Calculated properties

Fe2AlB2 [Cmmm] (spins up-up-down) was studied in DFT (PBEsol) (remark: doubtful), where its energy relative to the FM-initialized state equals 35.65 meV per Fe atom.

Hg5ZnSe5Te [Pmm2] was studied in Stillinger-Weber (force field), where its bulk modulus B equals 52 GPa.

Experiment gives HgO (Pnma) a band gap of 1.9 eV (montroydite). Within rev-vdW-DF2, montroydite (mercury monoxide) is found to have a calculated energy band gap of 1.03 eV.

Within SevenNet-l3i5 (machine-learned potential), trigonal SrHOCl [No. 156] is found to have a formation energy from the elements of -2.12 eV atom⁻¹.

Within WC, orthorhombic CsLiFeS2 [No. 67] (spin-parallel state) is found to have a maximum local spin moment of 3.129 μB.

Fe6InSi [P-6m2] was studied in MS2, where its DOS near EF (about ±0.2 eV) equals 0.514 states/eV per atom, its spin polarisation in the vicinity of the Fermi level equals -18.96 % and its maximum local spin moment equals 2.264 μB.

Experimentally, unstrained Au9In4 (Al4Cu9 type, P-43m) has a density of 15.6 g/cm³. Within r2SCAN meta-GGA, gamma-brass Au9In4 (-1.5% (001) biaxial strain) is found to have a density of 15.22 g/cm3, an average nearest-neighbor distance of 2.806 Å, a shortest In–neighbor distance in the first coordination shell of 2.790 Å, a distance from In to its farthest first-shell neighbor of 3.203 Å and an εzz (z normal to the (001) plane) of 2.128 %.

orthorhombic Ti12HfIn3 [No. 44] (pressurized to 3 GPa) was studied in PET-MAD-S 1.6 (machine-learned potential), where its mean atomic volume equals 17.7 Å3/atom.